Calculations on Pt3Bi2S2 [I213] with r2SCAN+rVV10 yield an E_f of -0.38 eV per atom.